With HISS, we obtain for substitutional W on an Ga site near the amorphous Al2O3/amorphous InGaZnO4 interface (distance to interface 2 = 0.6 Å, in a-InGaZnO4, O coordination number 5) (remark: one site in one model; the glass itself may hold the carrier; not converged with the cell's size; an unsure charge correction) a transition level above valence band of amorphous InGaZnO4 (+3/+2) of 3.35 eV. With TASK, we obtain for oxygen interstitial near the heterointerface of an amorphous HfO2 film on amorphous InGaZnO4 (0.7 Å inward from interface 1 in amorphous InGaZnO4, bonded to 1 In + 1 O at q = +1 and to 1 Ga + 1 In + 1 Zn at q = -2) (remark: one site in one model; the glass itself may hold the carrier; includes a wider rearrangement of the stack; the defect moves or rebonds away from this site; not converged with the cell's size; its depth differs with its charge; the same calculation in HSE06 missed its lab check) a transition level above valence band of amorphous InGaZnO4 (0/-2) of 1.67 eV. With r2SCAN meta-GGA, we obtain for O vacancy with added S near the amorphous SiO2/amorphous InGaZnO4 interface (3.3 Å into the a-InGaZnO4 from interface 1) (remark: one site in one model; a metastable level in HSE06; the glass itself may hold the carrier; includes a wider rearrangement of the stack; an unsure charge correction; its depth differs with its charge; the same calculation in HSE06 missed its lab check) a transition level above valence band of amorphous InGaZnO4 (+3/+2) of 0.55 eV.